{"compound": "AgRh2Si", "space_group": "P4/mmm, no. 123", "system": "(110) face, 4.0 Å film", "method": "HSE", "calculated band gap E_g [eV]": 0.00}
{"compound": "Cu2CdSiSe2Te2", "space_group": "C2", "method": "DSH", "calculated max. energy gap near E_F [eV]": 1.417, "calculated E_gap (HOMO-LUMO) [eV]": 1.417}
{"compound": "ordered Hf1.25Zr0.25Ti0.5N", "space_group": "P1, no. 1", "system": "B at the N position (next to 3 Hf, 2 Ti and 1 Zr), 1 in 12", "method": "WC", "remark": "doubtful: it includes the strain energy of another functional's geometry", "energy of substitution [eV]": 3.27}
{"compound": "Ti2Hf4CN5", "space_group": "P3m1, no. 156", "method": "HSE", "average DOS within approximately ±0.4 eV of the Fermi level [states/eV per atom]": 0.240}
{"compound": "Mn2Fe3Al4", "space_group": "P-3m1", "method": "GGA-PBEsol", "net spin moment [μB per atom]": 0.70}
{"compound": "Rh4MnTi5", "space_group": "P4/mmm, no. 123", "method": "r²SCAN", "E_form [eV/atom]": -0.71}
{"compound": "Mo10Zr10B2C13", "space_group": "P-1, no. 2", "system": "close pair", "method": "GGA-PBEsol", "remark": "doubtful: the cells may differ in a second way, such as a distortion that only some of them made, so their differences needn't come from the stated change", "energy of the pair relative to the two isolated defects [eV]": -0.008}
{"compound": "Ta4N5", "space_group": "I4/m, no. 87", "system": "(100) face, 13.6 Å film", "method": "r2SCAN+SOC", "work function [eV]": 2.90}
{"compound": "CaCuAs", "space_group": "P-62m", "method": "r²SCAN", "calculated band gap E_g [eV]": 0.00}
{"compound": "AuY6Se5", "space_group": "C2/m, no. 12", "method": "GGA-PBEsol", "unit cell dimension a [Å]": 7.008, "b-axis lattice constant [Å]": 12.14, "c-axis length [Å]": 7.003, "mass density [g/cm^3]": 6.651, "average nearest-neighbour interatomic distance [Å]": 2.852, "conventional unit cell angle β [°]": 109.5}
{"compound": "ordered YAuSi0.5Ge0.5", "space_group": "Cm, no. 8", "method": "r²SCAN", "shear modulus (VRH average) [GPa]": 43.77, "Hill Young's modulus E_H [GPa]": 113.9, "mixing enthalpy with respect to P63mc YAuSi and P63mc YAuGe [meV/atom]": 3.893, "Poisson's ratio (Voigt–Reuss–Hill average)": 0.301, "aggregate compressional wave velocity V_P [km s⁻¹]": 4.144, "polycrystalline shear wave velocity [km s⁻¹]": 2.210}
{"compound": "Pb2O3", "space_group": "Pnma", "system": "(001) surface, 8.8 Å film", "method": "r²SCAN", "CBM depth below vacuum [eV]": 4.19}
{"compound": "CrAl3", "space_group": "P63/mmc", "method": "r²SCAN", "net spin moment [μB per atom]": 0.75}
{"compound": "TaMo6", "space_group": "R-3", "system": "(11-20) surface, 5.9 Å film", "method": "HSE", "average DOS within approximately ±0.2 eV of the Fermi level [states/eV per atom]": 0.811}
{"compound": "ordered Mg0.5Hg0.5GaAlS3Se", "space_group": "P1, no. 1", "method": "revPBE0", "calculated band gap E_g [eV]": 3.64}
{"compound": "Ru4TiSi2Ge", "space_group": "Pmmm, no. 47", "method": "mBEEF", "mixing enthalpy with respect to Pmmm TiRu4Si3 and Pmmm TiRu4Ge3 [meV/atom]": 15.34}
{"compound": "GeSSe", "space_group": "P2_1/c, no. 14", "method": "HSE06+D3", "V/N [Å³/atom]": 27.8}
{"compound": "Ge2Bi2Se5", "system": "Br substituting for Se (next to 3 Bi) in a sheet, 5% Br", "method": "HSE", "remark": "doubtful: the cells may differ in a second way, such as a distortion that only some of them made, so their differences needn't come from the stated change", "calculated max. energy gap near E_F [eV]": 1.009}
{"compound": "ReRb2Cl6", "space_group": "Fm-3m, no. 225", "system": "(111) face, 5.7 Å film", "method": "HSEsol", "remark": "not the ground state", "net spin moment [μB per atom]": 0.33}
{"compound": "SrCaCr2O8", "space_group": "I-4m2", "system": "(100) surface, 7.4 Å film", "method": "GGA-PBEsol", "calculated E_g (direct) [eV]": 2.685}
{"compound": "ZrSe2", "space_group": "Pca2_1, no. 29", "method": "PET-OMAD-S (machine-learned potential)", "V/N [Å³/atom]": 22.4}
{"compound": "Ga3Co2Mn", "space_group": "P4/mmm, no. 123", "method": "PET-OMat-S (machine-learned potential)", "remark": "without LO-TO splitting", "highest phonon wavenumber at q = 0 (without LO–TO splitting) [cm^-1]": 246}
{"compound": "W7Ti", "space_group": "P-4m2, no. 115", "system": "Ag at the Ti position, 1 in 4", "method": "r²SCAN", "unit cell dimension a [Å]": 5.057, "c-axis length [Å]": 5.042, "average nearest-neighbor distance at the 14-coordinate dopant site [Å]": 2.948, "relative change in volume per atom [%]": 0.137}
{"compound": "Hf6N5", "space_group": "C2/m", "system": "(110) surface, 9.1 Å film", "method": "r2SCAN+rVV10", "work function [eV]": 3.70}